Computed values

gas-phase reaction SiCl(CH3)3 + Si(NH2)4 → Si(CH3)3(NH2) + SiCl(NH2)3, second reactant: a molecular model of an amino group; surface modeled: silicon nitride by ωB97M-V//ωB97X-D3(BJ) (remark: not checked against measurements) -> relative enthalpy ΔH of the singlet TS in step 1 of 2 at 298 K (separated reactants as zero) 71.4 kJ mol⁻¹
reaction Ti(N(CH3)2)2Cl* + AlH(CH3)2Cl* → Ti(N(CH3)2)2(CH3)Cl* + AlH(CH3)Cl* on Al-terminated Al3Ti(110) by rev-vdW-DF2 -> transition-state Al–C bond length for the bond being broken 2.22 Å, TS Ti···C distance (bond formation) 3.56 Å, imaginary frequency of the transition state (magnitude, rigid slab) 185 1/cm, net Bader charge on the adsorbate in the activated complex -2.75 e, ΔZPE‡ (forward) 0.00 eV
InGaZnO4 (P2/m), Hg at the Ga position, with its cations ordered, net spin 0 μB at charge +1 and 1 μB at charge 0 by HISS (remark: this method missed its lab check) -> (+/0) defect level above the top of the valence band 0.71 eV, (+/0) defect level below the bottom of the conduction band 3.33 eV
parallel bilayer of MoSi2N4 sliding from AbBcBbA BcCaCcB to AbBcBbA CaAbAaC stacking, sites lettered from the bottom, anions in capitals by optB86b-vdW (remark: not checked against measurements) -> unit-cell parameter frozen at the single-layer value 2.903 Å, change in the electrostatic potential jump, upper minus lower vacuum -274.3 mV, switchable vertical polarization in 2D (half the absolute difference in areal dipole density between the two states) 1.214 pC/m, C11 component of the monolayer's 2D stiffness tensor 539.1 N/m, C12 component of the monolayer's 2D stiffness tensor 155.6 N/m
the reaction IrH(PF3)4* → Ir(PF3)4* + H* on Si-terminated IrSi(011) (axes b < a < c) by r²SCAN+rVV10//rev-vdW-DF2 (remark: this method puts whole depositions too far uphill) -> ΔE of reaction with adsorbates at infinite separation -0.73 eV
α-Al2O3 (R-3c), Cl at the O position, in its lowest form at each charge by r2SCAN (remark: not checked against measurements) -> lowest diagonal component of the elastic dipole tensor in its principal axes, for charge state +1 and a Fermi level at the valence band edge (positive if it swells the crystal) 10.9 eV, intermediate principal value of the elastic dipole tensor (positive = expansive) for charge state +1, Fermi level at the VBM 15.9 eV, largest principal value of the elastic dipole tensor in charge state +1 with the Fermi level at the VBM (positive for lattice expansion) 28.6 eV
cubic BN, F diffusing interstitially, path: the lowest for long-range travel, charge +1 by HSE06 (remark: depends on the cell's size; not checked against measurements) -> lowest principal value of the elastic dipole difference, saddle point minus orientation-averaged ground state (positive = expansive) -14.7 eV, intermediate principal component of the activation elastic dipole, saddle point minus orientation-averaged ground state (positive if it expands the crystal) 12.8 eV, largest eigenvalue of ΔPij = Pij(saddle) − ⟨Pij(ground state)⟩ averaged over orientations (positive for lattice expansion) 21.3 eV
CuAl (C2/m), Si on Al's site, the 4i Al site whose nearest neighbor is Cu at 2.43 Å, cell with β = 125° by r²SCAN + defect scattering theory (remark: not checked against measurements) -> orientationally averaged specific residual resistivity (dilute limit) 2.01 μΩ cm per at.%, a-axis residual resistivity per atomic percent in the dilute limit 2.67 μΩ cm per at.%, b-axis residual resistivity per atomic percent in the dilute limit 1.48 μΩ cm per at.%, Δρ0,c per at.% in the dilute limit 1.77 μΩ cm per at.%
MoOCl4/Mo(321) by detailed balance with unit sticking on optB88-vdW//rev-vdW-DF2 (remark: the same calculation in rev-vdW-DF2 missed its lab check on binding energies) -> log10 of the rate constant for desorption in s⁻¹ at 200 °C -53.9, log10 of the rate constant for desorption in s⁻¹ at 300 °C -41.4, log10 of the rate constant for desorption in s⁻¹ at 400 °C -32.7
oxygen interstitial (O_i) in a-In-Ga-Zn-O with In:Ga:Zn = 5:1:3, at a site where it rests at charge 0 as a peroxide ion, with O bonded to In at 2.15 Å, In at 2.15 Å, Ga at 2.33 Å, and O bonded to Ga at 1.91 Å, In at 2.51 Å by HISS (remark: a learned potential made the glass; not checked against measurements, and a related check on crystals missed; a single hole may be bound too weakly; one site in one model) -> effective electron correlation energy (U) -0.69 eV
N on O's site in amorphous Ga-Zn oxide (Ga:Zn = 2:1), at an O site originally bonded to Ga at 1.84 Å, Ga at 1.86 Å, Ga at 1.87 Å by HISS (remark: a learned potential made the glass; not checked against measurements, and a related check on crystals missed; a single hole may be bound too weakly; one site in one model) -> effective electron correlation energy (U) 0.13 eV
HfO2 (Pca21), C on O's site next to interstitial H, in its lowest form at each charge by HSE06 (remark: not checked against measurements) -> formation energy change ΔE_form at the VBM for defect charge +1 and a -1.5% hydrostatic change in cell volume 129 meV, formation energy change ΔE_form at the VBM for defect charge +1 and a +1.5% hydrostatic change in cell volume -134 meV, formation energy at -2% (001) biaxial strain relative to the unstrained crystal, charge state +1, Fermi level at the valence band maximum 192 meV, formation energy at +2% (001) biaxial strain relative to the unstrained crystal, charge state +1, Fermi level at the valence band maximum -186 meV, ΔEf (q = +1, EF = E_VBM) at -1% strain under uniaxial stress along [100] -11 meV, ΔEf (q = +1, EF = E_VBM) at +1% strain under uniaxial stress along [100] 9 meV
polar orthorhombic (Pca21) HfO2 with Sn on 3.12% of the cation sites and uncompensated vacancies on 1.56% of the O sites, stress-free, one quasi-random Hf31SnO63 cell, uniform polarization reversal with oxygen crossing the cation planes, through Pbcm by LDA (remark: not checked against measurements) -> polarization switching barrier 154.3 meV per formula unit, end-point energy difference of the switching path (final minus initial) at fixed dopant arrangement -0.1 meV per formula unit, Ps along c (ΔP/2) 66.7 μC cm⁻²
clean Cu(111) surface, HfCl4 adsorbed on a full inhibitor layer of 3-hexyne (bound by hexyne → C6H9* + ½ H2; 2.7 per nm²), less one molecule per cell,, 1.48 nm² cell by rev-vdW-DF2//r²SCAN+rVV10 (remark: not checked against measurements) -> ΔE_ads for the molecularly adsorbed state (negative = stable) -1.01 eV
otherwise H-covered Si(001)-2×1, band of the Si-Cl stretch of Cl bonded to Si (the lower in wavenumber of 2 such; 2 modes per cell) at the reacting site after the step SiH2Cl2(g) → SiH2Cl* + Cl* (at the two atoms of one dimer (bare Si and bare C)), 2.4 nm² cell by PBEsol (remark: the product may have lower forms) -> avg. bond length (stretching bonds) 2.067 Å
bixbyite In2O3, Ca at the In position, charge -1, on the In site with 6 O at 2.18 Å, atom: In with 6 O at 2.14 to 2.26 Å, 3.4 Å from the defect by HSE06 ΔSCF on r²SCAN geometries (remark: such values missed their lab check, which had only other elements) -> In 3d BE shift referenced to the same crystallographic site in the pristine host -0.43 eV, In 3d binding energy minus its site-averaged value in the defect-free lattice -0.42 eV